Computed values

Q: What does optB88-vdW//rev-vdW-DF2 give for the reaction BF3* → BF2* + F* on Mo(321) (remark: the same calculation in rev-vdW-DF2 missed its lab check)?
A: The E_TS − E_IS, with the adsorbed reactant as initial state is 0.21 eV and the apparent activation energy relative to the gas-phase reactant is -0.57 eV.

Q: What does rev-vdW-DF2 give for conversion of the ring species cyclo[C(CH2CH3)CH2CH2CH2CHCH]* to cyclo[C(CH2CH3)CH2CH2CHCHCH]* with release of H* onto Ru(0001) (remark: this method missed its lab check)?
A: The E_TS − E_IS, with the adsorbed reactant as initial state is 0.56 eV.